DFT results

[r²SCAN+U shifted to the HSE06 gap] Tl₂InMoF₆ in Pmmn, No. 59: refractive index along the a axis at 589 nm = 2.06, refractive index nb at 589 nm = 2.01, index of refraction for c-polarized light (589 nm) = 1.91